DFT results

Crystal	System	Functional	Remark	Initial-state O 1s core-level binding energy shift relative to the O average in the defect-free film [eV]	Initial-state O 1s core-level shift (CLS) from the same atom's binding energy in the pristine structure [eV]
InGaZnO4 (amorphous, quench rate = 3 K/ps)	O atom (bonded to 1 In, 1 Ga and 2 Zn; 2.96 Å from the defect) at an O vacancy holding one H (charge -1; as H on metal; the missing O was bonded to 2 Ga and 1 Zn; nearest metals Ga at 1.6 Å, Zn at 1.7 Å, Ga at 2.1 Å, Ga at 3.1 Å and Zn at 3.5 Å)	r2SCAN	not checked against measurements; a learned potential made the glass; it may ionize in a larger cell; metals trap two of the electrons, and in HSE06 such forms are almost never as stable as charge +1; without the cell's charged background, about 0.2 eV higher per unit of positive charge; with the core hole its sign may differ	0.14	-0.05